Computed values

With HSE06, we obtain for an interstitial hafnium atom in Si (silicon) (charge 0, spin 1, about C3v symmetry, nucleus: Si with 4 Si at 2.35 to 2.36 Å, 5.95 Å from the atom with the most spin, mean of 6 alike) (remark: the ground state is unsure; sensitive to the k-mesh; the isotropic part lacks core polarization) a weakest principal silicon-29 hyperfine coupling of -6.15 MHz, a ²⁹Si hyperfine parameter A_2 (principal values ordered by magnitude) of -6.24 MHz and a ²⁹Si principal hyperfine coupling constant of largest magnitude of -7.27 MHz.